Computed values

a-Al2SiO5, reaction Al-O + HCl → Al-Cl + H-O of one molecule with one Al-O bond, post-reaction configuration for one typical 1.91 Å bond, original first shell of the attacked Al: 6 O, of the leaving O: 3 Al at 95° and 164° to the bond by r2SCAN+rVV10 (remark: a learned potential made the glass; other bonds change too; the molecule falls apart with no barrier) => Bader charge of the attacked Al 2.52 e, Bader charge of the leaving O -1.49 e, Bader charge of the molecule's Cl -0.83 e, Bader charge of the transferred H 0.63 e
tetragonal rutile SnO2, Cr_{Sn} defect, charge 0, spin 1, about D2h symmetry, nucleus: Cr with 6 O at 1.93 to 1.96 Å, part of the defect and with the most spin by HSE06 (remark: transition-metal guests' couplings missed their lab check; the orbital term is left out, and may be large) => isotropic ⁵³Cr hyperfine coupling a 29.3 MHz, axial ⁵³Cr hyperfine coupling b (A∥ = a + 2b) -9.50 MHz
low quartz (SiO2), F_{O}–C_{O}, total magnetization (μB): 1 for q = 0, 0 for q = -1 by HISS (remark: such values missed their lab check) => relaxation energy (charge 0, from the geometry of charge -1) 1.23 eV, Huang Rhys factor (charge 0, from the geometry of charge -1) 20, effective phonon energy (charge 0, along the 0/-1 configuration coordinate) 52 meV, relaxation energy (charge -1, from the geometry of charge 0) 1.25 eV, Huang Rhys factor (charge -1, from the geometry of charge 0) 19, effective phonon energy (charge -1, along the 0/-1 configuration coordinate) 56 meV
bare Co(0001) substrate, ordered monolayer of the carboxylic acid C8H8O2 (R-COOH → RCOO* + ½ H2, R = benzyl), surface density 3.81 molecules per nm², 2 in each cell by optB88-vdW on rev-vdW-DF2 geometries (remark: not checked against measurements; noisy by about 0.05 eV) => work function of the uncoated surface 5.23 eV
reaction Co(CH2CHCH2)(CO)3* → Co(CH2CHCH2)(CO)2* + CO* on Si-terminated CoSi2(111) precovered with 5.4 CH3 per nm², 1.49 nm² of surface per periodic cell by harmonic transition-state theory on optB88-vdW//rev-vdW-DF2 (remark: the same calculation in rev-vdW-DF2 missed its lab check on clean surfaces' barriers; the surface itself rearranges; only an estimate, as no saddle converged; may be too fast, as any rise to the separated fragments isn't counted) => log10 of the forward rate constant in s⁻¹ (200 °C) 1.6, log10 of the forward rate constant in s⁻¹ (300 °C) 3.6, log10 of the forward rate constant in s⁻¹ (400 °C) 5.0
clean GaN(10-10), reacted AlMe3 (split into CH3Al (on Ga and N) and 2 × CH3 (on Ga)), at a coverage of 1.01/nm² by r2SCAN on r2SCAN+rVV10 geometries (remark: other products may be lower) => shift of the vacuum level by the adsorbate (relative to the adsorbate-free surface) -0.28 eV
a-SiBCN (8 at.% H, Si28B24N54C8H10 supercell), reaction B-C + CH3OH → B-OCH3 + H-C of one molecule with one B-C bond, cleavage of one 1.65 Å bond selected for a low-lying TS, attacked B coordinated to 2 N and 1 C, departing C to 3 B and 1 Si at 103°, 113° and 117° relative to the cleaved bond by transition-state theory on r2SCAN+rVV10 (remark: not checked against measurements; the glass is a bond-switching model; no tunnelling or back reaction) => log10 of the prefactor in s⁻¹ (including the zero-point term, 25 °C) 14.5, log10 of the prefactor in s⁻¹ (including the zero-point term, 400 °C) 13.6, log10 of the prefactor in s⁻¹ (including the zero-point term, 900 °C) 13.3
amorphous In-Ga-O with In:Ga = 1:2, O atom (of a hydroxyl; neighbours Ga at 1.96 Å (which has 5 O), In at 2.23 Å (6 O); H at 0.971 Å; 0.97 Å from the defect) at interstitial H (charge +1; as a hydroxyl; nearest metals Ga at 2.5 Å, Ga at 2.7 Å, Ga at 2.7 Å, In at 2.7 Å and Ga at 3.3 Å), 1 eV line broadening, absolute energy scale set by the measured peak of ZnO by LAK with a full core hole on r2SCAN geometries (remark: not checked against measurements; a learned potential made the glass) => peak cross-section of the O K-edge absorption (1st of 3 peaks) 1.55 Mb, peak cross-section of the O K-edge absorption (2nd of 3 peaks) 0.81 Mb, peak cross-section of the O K-edge absorption (3rd of 3 peaks) 0.45 Mb
Ti diffusion along the Σ11 [1-10] symmetric tilt boundary with a (113) boundary plane in fcc Al by RPBE (remark: the same calculation in r2SCAN missed its lab check; may depend on the cell's width) => activation energy in the easiest direction minus the bulk's -0.49 eV, activation energy in the easiest direction minus the bulk's, plus the segregation energy -0.54 eV
corundum (Al2O3), Va_{O}–Ga_{Al}, charge -2, atom: O with 3 Al at 1.82 to 1.90 Å and 1 Ga at 2.15 Å, 1.9 Å from the defect by HSE06 ΔSCF on r2SCAN geometries (remark: such values missed their lab check) => core-level O 1s binding-energy shift (relative to the perfect crystal) -1.42 eV
monoclinic ZrO2, Mg_{Zr}–C_{O}, Q = 0, S = 1, O site, CN 3, avg. d(O–Zr) = 2.09 Å, ~C1 by r2SCAN on HSE06 geometries => net spin on all the C atoms 1.18 electrons, net spin on all the Mg atoms 0.02 electrons, net spin on all the O atoms 0.52 electrons, net spin on all the Zr atoms 0.28 electrons
AlN(10-10), with one NH2 on each top Al and one H on each top N, reaction N-H* + Ti(NMe2)4 → N-Ti(NMe2)3* + HNMe2 (first ligand exchange), 0.93 nm² cell by r2SCAN+rVV10 (remark: other bonds change too) => zero-point correction to the activation barrier (from the adsorbed state) 0.00 eV, zero-point correction to the transition-state energy (relative to the separated reactants) 0.01 eV, zero-point correction to the reaction energy (from the separated reactants to the separated products) 0.07 eV
h-BN (P63/mmc), Al on B's site next to Si on B's site, at the measured lattice, charge 0, spin 1/2, about C1 symmetry, nucleus: N with 1 B at 1.41 Å, 1 Si at 1.68 Å and 1 Al at 1.75 Å, 1.68 Å from the atom with the most spin by HSE06 => principal ¹⁴N hyperfine value (smallest in size) 8.81 MHz, principal ¹⁴N hyperfine value (middle in size) 9.17 MHz, principal ¹⁴N hyperfine value (largest in size) 24.4 MHz, core-polarization part of the isotropic ¹⁴N hyperfine coupling -4.75 MHz
bilayer of α-In2Se3-type Ga2Te3 (fourfold side up) on α-In2Se3-type Ga2Te3 (fourfold side down) in AbBcA CaBbC stacking, stacking listed bottom to top, anions in uppercase by HSE06 on r2SCAN+rVV10 geometries (remark: not checked against measurements; a layer's own planes slip at some shifts, so it may keep its form only by symmetry) => computed band gap 0.5 eV
H-terminated Si(111) with 7.8 H per nm² replaced by F, one impact of a neutral 25 eV Ar atom, θi = 0°, b = 1.72 Å from F at +1.6 Å and 1.72 Å from Si at 0 Å relative to the top, T_slab = 0 K, depth positive below the host's top atom and negative above by r2SCAN molecular dynamics (remark: one trajectory, not a mean) => gain in potential energy (at 295.6 fs) 14.07 eV, gain in potential energy (at 379.6 fs) 12.51 eV
zinc-blende Si0.5Ge0.5, Va_{Si}–Sn_{Ge}, ordered phase of the alloy, minimum-energy defect configuration at each q by HSE06 (remark: not checked against measurements) => change in formation energy at a hydrostatic volume change of -1.5% (charge -1, Fermi level at the valence band top) -102 meV, change in formation energy at a hydrostatic volume change of +1.5% (charge -1, Fermi level at the valence band top) 84 meV, change in formation energy at -2% biaxial strain in the (001) plane in the most favourable orientation (charge -1, Fermi level at the valence band top) -453 meV, change in formation energy at +2% biaxial strain in the (001) plane in the most favourable orientation (charge -1, Fermi level at the valence band top) -167 meV, change in formation energy at -1% strain under uniaxial stress along [110] in the most favourable orientation (charge -1, Fermi level at the valence band top) -194 meV, change in formation energy at +1% strain under uniaxial stress along [110] in the most favourable orientation (charge -1, Fermi level at the valence band top) -99 meV
aqueous species Co(C6H18N4)(H2O)2²⁺, octahedral, quartet, ligand bound by 4 amine N; ligand, in any protonation state: triethylenetetramine by B3LYP-D4/C-PCM with 12 explicit outer waters => mean bond length from Co to the ligand's amine N 2.175 Å, mean bond length from Co to water 2.175 Å, number of hydrogen bonds donated to the outer waters 7, number of hydrogen bonds accepted from the outer waters 2
a Ge dangling bond (backed by two Ge and one Si) with N in place of the Ge near the interface of SiO2 on relaxed Si0.25Ge0.75(001), 0.5 Å into the Si0.25Ge0.75 from interface 2 by r2SCAN (remark: one site in one model; shallow levels aren't counted) => stable charge across the gap of Si0.25Ge0.75 0.00 e
splitting of Si(OSiH3)3-OSiH3 (model cluster for SiO2) at its Si–O bond by the HF2⁻ anion together with the NH4⁺ cation in aqueous medium, 3 more waters included explicitly, 1 mol dm⁻³ etchant with its components already associated, proceeds associatively by ωB97M-V/SMD//B3LYP-D4 (remark: this method missed its lab check; the change with temperature is unreliable) => Gibbs energy barrier at 80 °C (largest rise from the reactants or any minimum reached first) 73.3 kJ/mol, log10 of the Eyring rate per bond in s⁻¹ (80 °C, 1 mol/L of preassociated etchant) 2.0
Mo interstitial in a-CaMgSi2O6, charge +4 e, most stable site in each amorphous cell, cell-averaged by r2SCAN (remark: this method missed its lab check; a learned potential made the glass) => distance from Mo to its nearest atom 1.95 Å
bare NiAl(110), ordered monolayer of the thiol C8H18S (R-SH → RS* + ½ H2, R = octyl), 4.33 molecules per nm², 1 per cell by rev-vdW-DF2 (remark: this kind of calculation missed its lab check; such tilts were far too large) => tilt of the tails from the surface normal 45 degrees
diffusive transport of molybdenum in the bulk of rhodium by RPBE (remark: the same calculation in r2SCAN missed its lab check) => activation energy including any defect formation 3.69 eV
argutite (GeO2), Co_{Ge} defect, charge -2, spin 3/2, about D2h symmetry, nucleus: Ge with 6 O at 1.81 to 1.93 Å, 2.84 Å from the atom with the most spin, mean of 2 alike by DD-PBE0 on HSE06 geometries (remark: the isotropic part lacks core polarization) => isotropic ⁷³Ge hyperfine coupling a 2.24 MHz, axial ⁷³Ge hyperfine coupling b (A∥ = a + 2b) -0.10 MHz
Ir(CH2CHCHCH2)* + O* -> Ir* + CH2CHCH(CH2)O* on iridium(100) by optB88-vdW//rev-vdW-DF2 (remark: this method puts whole depositions too far uphill) => reaction energy (each species adsorbed separately) 0.53 eV
beta-Ga2O3 (C2/m), Si_{Ga}–Ca_{Ga}, charge +1, spin 1/2, on the Ga site with 4 O at a mean 1.84 Å and the Ga site with 6 O at a mean 2.00 Å, about C1 symmetry, nucleus: Si with 4 O at 1.62 to 1.66 Å, part of the defect, 4.82 Å from the atom with the most spin by r2SCAN on HSE06 geometries => net spin on the atom (in its Voronoi cell) 0.000 electrons
a-In–Ga–Zn–O with cation ratio In:Ga:Zn = 1:4:1, O atom (bonded to 1 In, 2 Ga and 1 Zn at 1.88 to 2.19 Å), quenched, defect-free, sample ID 7 by LAK on r2SCAN geometries (remark: such values missed their lab check; a learned potential made the glass) => quadrupole coupling C_Q of ¹⁷O -2.84 MHz
reaction Al(CH3)* + H* → Al* + CH4* on Al/Cu-terminated η2-CuAl(001) (axes b < c < a) by harmonic transition-state theory on RPBE//rev-vdW-DF2 => log10 of the backward rate constant in s⁻¹ (300 °C, per site at unit coverages) -1.5
bare Cu(110), ordered monolayer of the carboxylic acid C7H6O2 (R-COOH → RCOO* + ½ H2, R = phenyl) by rev-vdW-DF2 (remark: not checked against measurements; a thicker slab binds a little more weakly; a small difference, which magnifies errors) => reaction energy per added molecule (on going from 3.19 to 3.72 per nm², negative if favourable) -1.8 eV, reaction energy per added molecule (on going from 3.72 to 4.46 per nm², negative if favourable) -1.8 eV
amorphous In-Ga-O with In:Ga = 3:1, O atom (bonded to 3 In and 1 Ga; 2.64 Å from the defect) at two interstitial H from a split H2 (charge 0; as one H on metal and a hydroxyl; the metals nearest to either H are In at 1.9 Å, In at 2.4 Å, Ga at 2.4 Å, In at 2.5 Å and In at 2.9 Å) by LAK on r2SCAN geometries (remark: such values missed their lab check; a learned potential made the glass) => quadrupole coupling C_Q of ¹⁷O -2.58 MHz
CH3CH2OH* dissociation to CH2CH2OH* + H* on CO/Mo(110) with 10.7 CO species/nm², 1.12 nm² of surface per periodic cell by optB88-vdW//rev-vdW-DF2 (remark: the same calculation in rev-vdW-DF2 missed its lab check on clean surfaces' barriers; the barrier may be too high, as the path starts above the reactants' lowest state) => activation barrier from the adsorbed reactant 1.32 eV, reverse activation barrier from the separately adsorbed products 0.97 eV, energy of the transition state relative to the gas-phase reactant 0.85 eV, energy of the transition state less that on the clean surface, both relative to the gas 1.10 eV
amorphous Ga-Zn oxide (Ga:Zn = 1:1), Ga atom (bonded to 4 O; 3.34 Å from the defect) at an O vacancy holding one H (charge -1; as H on metal; the missing O was bonded to 2 Ga and 1 Zn; nearest metals Zn at 1.7 Å, Ga at 1.7 Å, Ga at 2.1 Å, Zn at 3.4 Å and Ga at 3.5 Å) by HSE06 on r2SCAN geometries (remark: such values missed their lab check; a learned potential made the glass; metals trap two of the electrons) => quadrupole coupling C_Q of ⁷¹Ga 12.2 MHz
boron replacing a dangling-bond silicon atom back-bonded to three silicon atoms close to the Si(001)–Al2O3 interface, 0.9 Å beneath the top (001) surface of Si in contact with Al2O3, interface 1 by r2SCAN (remark: one site in one model; the same calculation in HSE06 missed its lab check) => transition level above valence band of Si (0/-1) 0.53 eV